First-principles data

cleavage of the TiCl₃(AsH₃)–Cl bond in gas-phase TiCl₄(AsH₃) was studied in ωB97M-V//ωB97X-D3(BJ) (remark: not checked against measurements), where its bond dissociation energy at 0 K equals 3.08 eV.